Simulation summary

When LiBiMgCl6 (R3) is calculated with r2SCAN+rVV10 (remark: or more), the electron mass in the heaviest direction is 50 mₑ.